When W2Co (space group I4/mcm) is calculated with r²SCAN, the formation energy per atom is 0.1 eV/atom.

When F$_{6}$Pb$_{2}$Sr (space group Immm) is calculated with LDA (remark: doubtful: it includes the strain energy of another functional's geometry), the formation energy per atom is -3.0 eV/atom.

We ran GGA-PBEsol on C$_{2}$GeSi$_{5}$Sn$_{2}$ (space group Cm) and found that its formation energy per atom is 0.3 eV/atom.

When Al$_{2}$CaMgPt$_{2}$ (space group P$\bar{3}$m1) is calculated with MS-B86bl (remark: doubtful: it includes the strain energy of another functional's geometry), the formation energy per atom is -0.9 eV/atom.

We ran PET-OMat-S (machine-learned potential) on Co$_{2}$Ni$_{8}$Zn (space group C2/m) and found that its formation energy per atom is 0.0 eV/atom.

We ran LDA on In$_{3}$O$_{8}$P$_{2}$ (space group I$\bar{4}$3d) (remark: doubtful: it includes the strain energy of another functional's geometry) and found that its formation energy per atom is -2.2 eV/atom.

We ran PET-MAD-S 1.6 (machine-learned potential) on Al$_{9}$NbTi$_{2}$ (space group Immm) and found that its formation energy per atom is -0.5 eV/atom.

We ran r²SCAN on Ge$_{3}$Sc$_{4}$SiTi$_{4}$ (space group I4mm) and found that its formation energy per atom is -0.8 eV/atom.

When In$_{3}$Ir$_{2}$RhZr$_{3}$ (space group P$\bar{6}$2m) is calculated with PET-MAD-S 1.6 (machine-learned potential), the formation energy per atom is -0.8 eV/atom.

We ran LDA on CaAg4P2 (space group Cmmm) and found that its formation energy per atom is -0.4 eV/atom.

We ran GGA-PBEsol on AgO$_{2}$Rb (space group Cmcm) and found that its formation energy per atom is -0.7 eV/atom.

When As$_{4}$Ga$_{3}$In (space group Amm2) is calculated with LDA (remark: doubtful: it includes the strain energy of another functional's geometry), the formation energy per atom is -0.2 eV/atom.